Simulation summary

Crystal  Symmetry  Case  Method  Remark  Result
Hf4Ti2SiGe3  Cm  -  rev-vdW-DF2  doubtful: it includes the strain energy of another functional's geometry  formation energy from the elements -0.6 eV atom⁻¹
RbK2Nb3O9  P3m1  -  SevenNet-0+D3(BJ) (machine-learned potential)  -  formation energy from the elements -2.5 eV atom⁻¹
ordered In0.4Al0.6P0.2As0.8  I-4m2  -  RS-DDH+SOC  -  theoretical widest DOS gap near the Fermi level E_F 1.535 eV; theoretical E_LUMO − E_HOMO 1.535 eV
Mg5Zn7Ge6O24  P1  -  r2SCAN+D3(BJ)-ATM  doubtful: it includes the strain energy of another functional's geometry  formation energy from the elements -2.1 eV atom⁻¹
CuGePSe  R3m  -  r2SCAN meta-GGA  -  unit-cell parameter a 3.847 Å; lattice parameter c 19.05 Å
MoVS3Te  P3m1  -  HSE06 hybrid DFT  -  highest spin magnetic moment among all atomic sites 1.352 μ_B
Ti3Ru2  P4/mmm  -  r2SCAN meta-GGA  -  density of states N(E) averaged over approximately E_F ± 0.4 eV 0.552 states/eV per atom
MgTaRh2  I4/mmm  neutral vacancy on the Mg sublattice, supercell of 32 atoms  r2SCAN meta-GGA  -  density of states N(E) averaged over approximately E_F ± 0.4 eV 0.368 states/eV per atom
rock-salt CaTe  Fm-3m  -  GAM  -  aggregate compressional wave velocity V_P 3.883 km s⁻¹; polycrystalline transverse sound velocity 2.290 km s⁻¹; elastic-constant Debye temperature T_D 232.4 K
Co12CuPd3  P-6m2  -  EAM (force field)  -  volume per atom 12 Å³ per atom
CdIn4As4Se(11-20)  R3m  4.3 Å thick film  r2SCAN meta-GGA  -  surface energy per unit area 0.4 J/m^2
FeBi2(101)  I4/mcm  10.9 Å thick film  HSE06 hybrid DFT  doubtful: the result may have an error that comes from the set-up or the analysis  highest spin magnetic moment among all atomic sites 3.098 μ_B
HfCoSi(100)  P4/nmm  7.4 Å thick film  GGA-PBEsol  -  density of states N(E) averaged over approximately E_F ± 0.2 eV 0.732 states/eV per atom
VRu2Zn  P4/mmm  neutral vacancy on the Zn sublattice, vs. pure elements, 32 atoms/cell  vdW-DF3-opt2  doubtful: it includes the strain energy of another functional's geometry  defect formation enthalpy ΔH_f 2.6 eV
Nb2RuSi2(100)  P4/mbm  12.1 Å thick film  HISS  -  WF 4.6 eV
NiGaSnSiO6  R3  -  r2SCAN meta-GGA  -  formation energy from the elements -1.8 eV atom⁻¹
CsVS2O8  P-3  neutral Cs interstitial, 36-atom cell  r2SCAN meta-GGA  -  cell spin magnetic moment 7 μ_B; highest spin magnetic moment among all atomic sites 2.138 μ_B
Ba2RuO2Se2  C2/m  -  r2SCAN meta-GGA  -  magnetization M 0.3 μ_B/atom
HfMoN  P3m1  neutral vacancy on the Hf sublattice, vs. pure elements, 27 atoms/cell  SCAN+rVV10  doubtful: it includes the strain energy of another functional's geometry  defect formation enthalpy ΔH_f 3.8 eV
Ba3Ru2NiO9  P-3m1  neutral vacancy on the Ba sublattice (site 2 of 2), supercell of 30 atoms  PBEsol0  not the ground state; doubtful: the moment doesn't fit the electron count, so bands are partly filled on this k-mesh  theoretical E_LUMO − E_HOMO 0.000 eV; cell spin magnetic moment 1.5 μ_B; highest spin magnetic moment among all atomic sites 1.764 μ_B
V3CrAl2C2(11-20)  P3m1  7.2 Å thick film  GGA-PBEsol  -  WF 3.9 eV
Sr3In4Ga2  C2/m  -  r2SCAN+SOC  doubtful: it includes the strain energy of another functional's geometry  formation energy from the elements -0.5 eV atom⁻¹
Sc3InC  R-3m  In-site Al, on 1 of 7 sublattice sites  HSE06 hybrid DFT  doubtful: the average over energy may be far from the value at the Fermi level itself, and can even change the other way  density of states N(E) averaged over approximately E_F ± 0.4 eV 0.120 states/eV per atom
stannite-type copper cadmium tin selenide  -  Se-site S, on 1 of 16 sublattice sites  r2SCAN meta-GGA  -  unit-cell parameter a 5.842 Å; lattice parameter c 11.42 Å; average distance from the impurity site to the 4 nearest atoms 2.408 Å; change in average atomic volume -0.921 %